{"formula": "YRbCs2Br6", "sg": "P21/c", "xc": "r²SCAN+rVV10", "average volume per atom [Å^3/atom]": 40}
{"formula": "PdY4C2", "sg": "Cmcm", "xc": "r2SCAN", "N(E_F) [per eV per atom]": 0.64}
{"formula": "Tl2CsBr2Cl", "sg": "I4/mmm", "xc": "HSE06", "calculated E_gap [eV]": 3.5}
{"formula": "AlV2Nb", "sg": "Fm-3m", "xc": "r2SCAN", "occupation n_4d per Nb atom": 4.5, "niobium 4d band centre (filled states only, valence band top at zero) [eV]": -1.70, "occupation n_3d per V atom": 3.9, "vanadium 3d band centre (filled states only, valence band top at zero) [eV]": -1.26, "occupation n_3p per Al atom": 2.6, "aluminum 3p band centre (filled states only, valence band top at zero) [eV]": -2.25}
{"formula": "CuRbCl4", "sg": "C2/c", "xc": "r²SCAN+rVV10", "effective mass of electrons at an angle of 10° to the normal of the (100) plane [m₀]": 1.3, "conduction-band effective mass at 10° from the c axis [m₀]": 5.5, "effective electron mass in the b direction [m₀]": 8.3}
{"formula": "Cr3Fe2O12", "sg": "P21/c", "xc": "r²SCAN+U shifted to the HSE06 gap", "static refractive index n(0)": 2.23, "ε_∞": 4.97, "index of refraction at 589 nm": 2.39, "long-wavelength birefringence": 0.027, "birefringence at 589 nm": 0.037, "Abbe no.": 9.3}
{"formula": "Sc2PtGa2", "sg": "P4/mbm", "xc": "r2SCAN", "E_f [eV atom⁻¹]": -0.9}
{"formula": "TcTeS", "sg": "F-43m", "xc": "r2SCAN", "principal component of the electric field gradient at the sulfur site [×10²¹ V/m²]": -8.29, "(V_xx − V_yy)/V_zz at the S site": 0.00, "absolute value of eQV_zz/h at the sulfur nucleus [MHz]": 13.9, "highest-frequency S NQR line [MHz]": 6.96}
{"formula": "C3H9Cl3GaOP", "sg": "Cc", "xc": "r²SCAN+rVV10", "calculated minimum vertical gap between the valence and conduction bands [eV]": 5.69}
{"formula": "Pt2PdSc3", "sg": "P-3m1", "xc": "r2SCAN", "average interband ε₂ between 800 and 2500 nm": 20}
{"formula": "Ba4SbS2", "sg": "Cmcm", "xc": "r²SCAN+rVV10", "occupation n_3p per S atom": 5.5, "occupied S 3p band center relative to the Fermi level [eV]": -3.60}
{"formula": "CuRbAsCl6", "sg": "C2", "xc": "r²SCAN+U+rVV10", "magnetic moment [μ_B/atom]": 0.1}
{"formula": "Ga2Au2ScSr", "sg": "P-3m1", "xc": "r2SCAN", "450 nm reflectance [%]": 44, "550 nm reflectance [%]": 51, "633 nm reflectance [%]": 51, "650 nm reflectance [%]": 52}
{"formula": "Co4Cu4Sr7BaO24", "sg": "Cm", "xc": "HSE06", "calculated E_gap [eV]": 0.0}
{"formula": "Ru3S8", "sg": "R-3", "xc": "r2SCAN", "real part of the dielectric function at 633 nm": 14, "imaginary permittivity ε″ at 633 nm": 5.2}
{"formula": "Ni4Sc3Si4", "sg": "Immm", "xc": "r2SCAN", "mean atoms-in-molecules (AIM) charge on Sc [e]": 1.61, "mean atoms-in-molecules (AIM) charge on Ni [e]": -0.79, "mean atoms-in-molecules (AIM) charge on Si [e]": -0.41}